Calculated properties

crystal & functional & remark & result \\
\hline
oxygen vacancy in amorphous In–Ga–Zn–O (In:Ga:Zn = 1:3:6) & HISS & a learned potential made the glass; not checked against measurements; some of its traps are shallow in r2SCAN, and may ionise in a larger cell & σ[ε(+2/0)], site-to-site 0.37 eV; site-to-site standard deviation of the +2/0 thermodynamic transition level, allowing any energy-lowering hop in each charge state 0.36 eV; standard deviation across sites of the ε(+2/0) level, with the +2 and 0 states at the same site 0.35 eV \\
N on O's site in amorphous In-Ga oxide (In:Ga = 2:1) & r²SCAN & a learned potential made the glass; not checked against measurements, and a related check on crystals missed & σ[ε(+1/-1)], site-to-site 0.27 eV; σ[ε(+1/-1) − EV] over sites 0.24 eV \\
F on O's site in amorphous In-Ga-Zn oxide (In:Ga:Zn = 2:1:1) & HISS & a learned potential made the glass; not checked against measurements; some sites trap no further electrons; some of its traps are shallow in r2SCAN, and may ionise in a larger cell & σ[ε(+1/-1)], site-to-site 0.40 eV \\
O vacancy holding two H in amorphous In-Ga-Zn oxide (In:Ga:Zn = 10:1:1) & HSE & a learned potential made the glass; not checked against measurements; the RPA puts such levels lower in energy & σ[ε(+2/0)], site-to-site 0.17 eV; site-to-site standard deviation of the +2/0 thermodynamic transition level, allowing any energy-lowering hop in each charge state 0.26 eV \\
N on O's site in amorphous In-Ga-Zn oxide (In:Ga:Zn = 1:1:4) & HSE & a learned potential made the glass; not checked against measurements, and a related check on crystals missed; a single hole may be bound too weakly & σ[ε(+1/0)], site-to-site 0.38 eV; σ[ε(0/-1)], site-to-site 0.33 eV; σ[ε(+1/0) − EV] over sites 0.36 eV; σ[ε(0/-1) − EV] over sites 0.33 eV \\
one N atom replacing one O atom in a-InGaZnO4 at a reduced density of 5.53 g/cm³ & HSE & a learned potential made the glass; not checked against measurements, and a related check on crystals missed & σ[ε(+1/-1)], site-to-site 0.26 eV; σ[ε(+1/-1) − EV] over sites 0.31 eV \\
oxygen vacancy in amorphous In–Zn–O (In:Zn = 2:1) & HSE06 (relaxed in HSE06) & a learned potential made the glass; not checked against measurements; the RPA puts such levels lower in energy; leaves out sites that trap nothing; some of its traps are shallow in r2SCAN, and may ionise in a larger cell & σ[ε(+2/0)], site-to-site 0.32 eV; standard deviation across sites of the ε(+2/0) level, with the +2 and 0 states at the same site 0.36 eV \\
O vacancy that has trapped two H in amorphous Ga–Zn oxide of composition Ga:Zn = 2:1 & HSE06 (relaxed in HSE06) & a learned potential made the glass; not checked against measurements; the RPA puts such levels lower in energy & σ[ε(+2/0)], site-to-site 0.23 eV; site-to-site standard deviation of the +2/0 thermodynamic transition level, allowing any energy-lowering hop in each charge state 0.32 eV \\
N_O in amorphous In-Ga-Zn-O (In:Ga:Zn = 2:3:1) & HSE & a learned potential made the glass; not checked against measurements, and a related check on crystals missed; a single hole may be bound too weakly & σ[ε(+1/0)], site-to-site 0.50 eV; σ[ε(0/-1)], site-to-site 0.23 eV; σ[ε(+1/0) − EV] over sites 0.45 eV; σ[ε(0/-1) − EV] over sites 0.29 eV \\
H interstitial in amorphous In-Ga-O (In:Ga = 1:1) & r²SCAN & a learned potential made the glass; not checked against measurements; the RPA puts such levels lower in energy & RMS deviation of the transition level E(+1/-1) from its site average (only the hydride considered at q = -1) 0.15 eV \\
substitutional hydrogen on an oxygen site, H_O, in amorphous indium gallium zinc oxide (In:Ga:Zn = 1:3:2) & DD-PBE0 & a learned potential made the glass; not checked against measurements; some of its traps are shallow in r2SCAN, and may ionise in a larger cell & σ[ε(+1/-1)], site-to-site 0.34 eV; site-to-site standard deviation of the +1/-1 thermodynamic transition level, allowing any energy-lowering hop in each charge state 0.29 eV \\
an O vacancy holding one H in amorphous In-Ga-Zn oxide (In:Ga:Zn = 3:1:1) & DD-PBE0 & a learned potential made the glass; not checked against measurements; leaves out sites that trap nothing; some of its traps are shallow in r2SCAN, and may ionise in a larger cell & σ[ε(+1/-1)], site-to-site 0.34 eV; site-to-site standard deviation of the +1/-1 thermodynamic transition level, allowing any energy-lowering hop in each charge state 0.30 eV \\
an O vacancy in amorphous In-Ga-Zn oxide (In:Ga:Zn = 3:1:2) & DD-PBE0 & a learned potential made the glass; not checked against measurements; leaves out sites that trap nothing; some of its traps are shallow in r2SCAN, and may ionise in a larger cell & σ[ε(+2/0)], site-to-site 0.30 eV; site-to-site standard deviation of the +2/0 thermodynamic transition level, allowing any energy-lowering hop in each charge state 0.32 eV; standard deviation across sites of the ε(+2/0) level, with the +2 and 0 states at the same site 0.35 eV \\
Cl on O's site in amorphous In-Zn oxide (In:Zn = 1:2) & r²SCAN & a learned potential made the glass; not checked against measurements; some of its traps are shallow in r2SCAN, and may ionise in a larger cell & σ[ε(+1/-1)], site-to-site 0.44 eV \\
substitutional hydrogen on an oxygen site, H_O, in amorphous indium tin zinc oxide (In:Sn:Zn = 3:1:2) & HSE06 (relaxed in HSE06) & a learned potential made the glass; not checked against measurements; the RPA puts such levels lower in energy; some of its traps are shallow in r2SCAN, and may ionise in a larger cell & σ[ε(+1/-1)], site-to-site 0.36 eV; site-to-site standard deviation of the +1/-1 thermodynamic transition level, allowing any energy-lowering hop in each charge state 0.33 eV \\
substitutional hydrogen on an oxygen site, H_O, in amorphous indium gallium zinc oxide (In:Ga:Zn = 3:2:1) & r²SCAN & a learned potential made the glass; not checked against measurements; the RPA puts such levels lower in energy; leaves out sites that trap nothing; some of its traps are shallow in r2SCAN, and may ionise in a larger cell & σ[ε(+1/-1)], site-to-site 0.17 eV; site-to-site standard deviation of the +1/-1 thermodynamic transition level, allowing any energy-lowering hop in each charge state 0.14 eV \\